First-principles data

defect chalcopyrite CdAl$_2$Te$_4$ was studied in r²SCAN, where its V/N equals 33.1 Å^3/atom.

The (112) surface of Sc2RuGa8 [P4/mmm] was studied in r²SCAN, where its surface energy equals 1.21 J/m^2.

Within HSE, TaBO$_4$ [I4$_1$/amd, tetragonal] is found to have a calculated bandgap energy of 5.25 eV.

Y$_4$Cd$_3$In [R$\bar{3}$m, rhombohedral] was studied in r2SCAN+rVV10, where its modulus of rigidity equals 34 GPa and its Young's modulus E equals 87 GPa.

Within r2SCAN+rVV10, MgSiAsP [I212121] is found to have an effective mass of electrons of 0.36 m0.

Within the study of a defect (r2SCAN, against HSE06's band edges), a Cu interstitial defect in Be$_2$Sn$_2$AsP$_3$ [C2, monoclinic] is found to have a defect formation energy at mid-gap under the most favorable growth conditions of 1.55 eV and a midgap interstitial formation energy E$_{form}$ relative to the elemental phase of 1.55 eV.

The (110) surface of Ag$_2$CdSiO$_4$ [I$\bar{4}$, tetragonal] was studied in r²SCAN, where its surface energy equals 1.00 J/m^2.

Within r2SCAN+rVV10, Pb2ZrSe4 [Pbam] is found to have a D$_{calc}$ of 6.96 g/cm3, an E$_{hull}$ (compound itself excluded from the hull) of 41 meV per atom and a cohesive energy of the solid of 4.30 eV per atom.

The (112) surface of HfMnAs [Pnma, orthorhombic] was studied in r2SCAN+rVV10, where its WF equals 4.06 eV.

Within r²SCAN, SrPd$_3$In$_2$ [P6/mmm, hexagonal] is found to have a magnetic moment of 0.00 μ_B/atom.

Within r2SCAN+rVV10, Tl3NbS4 [I-43m] is found to have a formation energy per atom of -0.77 eV per atom.

Within RPBE, the (010) surface of Sm$_3$Ru$_2$Ga$_3$ [Cmcm, orthorhombic] is found to have a C adsorption energy (RPBE) of 2.01 eV.